Calculated properties

Al1 Fe2 O6 Sc1 (R3)
functional: PBE
net magnetic moment μ: 0.0 μ_B/atom

ordered Ge$_{0.875}$Si$_{0.125}$ (Amm2)
functional: PBE
V/N: 23 Å^3/atom